Calculated properties

When O interstitial near the interface of SiO2 and Si0.75Ge0.25(110) strained to Si (on the a-SiO2 side, 3.3 Å from interface 1, bonds to Si: 2 at charge 0, 2 at charge -2) is calculated with TASK (remark: one site in one model; its rebonding leaves an atom further out short of a bond; the same calculation in HSE06 missed its lab check), the ε(0/-1) − E_VBM, Si0.75Ge0.25 is 0.23 eV.